Calculated properties

Mn2CoAu (space group P4/mmm) was studied in PBE (remark: not the ground state), where its net magnetization equals 2.22 μB/atom.
The (100) surface of FeBiI (space group Pmn21) (9.3 Å film) was studied in PBE, where its net magnetization equals 0.75 μB/atom.